## MgO (Fm-3m), Pb on Mg's site, charge +2, no free-carrier scattering, 1e20 defects/cm³
PBEsol (partly with r²SCAN force constants) + T-matrix and Boltzmann transport results
remark: the same calculation in r2SCAN missed its lab check on dopants that give free carriers
κ_lat at 300 K with the defects modeled as pure mass disorder: 41.7 W/mK

## indium gallium zinc oxide (R3m, No. 160), manganese atom occupying a zinc lattice site (Mn_Zn), modeled as ordered, net defect charge +1 e, 2S = 4, defects at 1 × 10²⁶ m⁻³, scattering by free carriers omitted
PBEsol (partly with r²SCAN force constants) + T-matrix and Boltzmann transport results
remark: the same calculation in r2SCAN missed its lab check on dopants that give free carriers; the defect's scattering is probably a little low; leaves out scattering by the defect's spin or reorientation; the real, disordered material conducts heat much less well
300 K lattice thermal conductivity k⊥c: 22.7 W/mK
phonon thermal conductivity parallel to the c-axis at T = 300 K: 15.8 W/mK

## 3C-silicon carbide, magnesium atom occupying a carbon lattice site (Mg_C), charge-neutral defect, Mg relaxed from the lattice site to an interstitial-like position next to a vacancy
HSE06 (partly with r²SCAN force constants) + T-matrix and Boltzmann transport results
remark: the same calculation in r2SCAN missed its lab check; may not be converged in the phonon mesh; rough, as it's largely extrapolated to long waves; from a small supercell, whose images affect the defect strongly
300 K lattice thermal conductivity at a defect density of 1E21 cm-3: 72.5 W/mK

## gallium nitride, interstitial zinc (Zn_i), charge state 0, orientational average
HSE06 (partly with r²SCAN force constants) + T-matrix and Boltzmann transport results
remark: the same calculation in r2SCAN missed its lab check
lattice thermal conductivity κL (300 K, 1e17 defects/cm³): 238 W/mK
300 K lattice thermal conductivity at a defect density of 1E18 cm-3: 232 W/mK
lattice thermal conductivity at 300 K for a defect concentration of 1 × 10¹⁹ cm⁻³: 194 W/mK
kph (300 K, defect conc. 1e20 cm⁻³): 102 W/mK
300 K lattice thermal conductivity at a defect density of 1E21 cm-3: 39.3 W/mK

## aluminum nitride, arsenic atom occupying an aluminum lattice site (As_Al), q = -1, S = 1/2, no electron-phonon scattering, defect density 1e20 cm⁻³, orientational average
r²SCAN + T-matrix and Boltzmann transport results
remark: this method missed its lab check on dopants that give free carriers; the defect's scattering is probably a little low; leaves out scattering by the defect's spin or reorientation
LTC at 300 K with the defect modelled solely by changes in interatomic force constants: 130 W/mK

## c-indium oxide, scandium atom occupying an indium lattice site (Sc_In), In site with C2 symmetry, charge state +2, free-carrier scattering neglected, defect concentration 1 × 10²⁰ cm⁻³
HSE06 (partly with r²SCAN force constants) + T-matrix and Boltzmann transport results
remark: the same calculation in r2SCAN missed its lab check on dopants that give free carriers; the defect's scattering is probably a little low
LTC at 300 K with the defect modelled solely by changes in interatomic force constants: 11.4 W/mK

## alpha-gallium oxide (R-3c, No. 167), interstitial zinc (Zn_i), charge state +2, free-carrier scattering neglected, directionally averaged
PBEsol (partly with r²SCAN force constants) + T-matrix and Boltzmann transport results
remark: the same calculation in r2SCAN missed its lab check on dopants that give free carriers; the defect's scattering is probably a little low
lattice thermal conductivity κL (300 K, 1e17 defects/cm³): 15.2 W/mK
300 K lattice thermal conductivity at a defect density of 1E18 cm-3: 15.2 W/mK
lattice thermal conductivity at 300 K for a defect concentration of 1 × 10¹⁹ cm⁻³: 14.8 W/mK
kph (300 K, defect conc. 1e20 cm⁻³): 12.2 W/mK
300 K lattice thermal conductivity at a defect density of 1E21 cm-3: 6.74 W/mK